Simulation summary

Formula & Space group & Theory & Lowest ω$_{opt}$(Γ) (< 0 if imaginary) [1/cm] \\
\hline
Pb2HfTiO6 & Amm2 & SevenNet-l3i5 (machine-learned potential) & -47.17 \\
tetragonal NaTiO$_3$ & P4mm, no. 99 & PW91 & 75.79 \\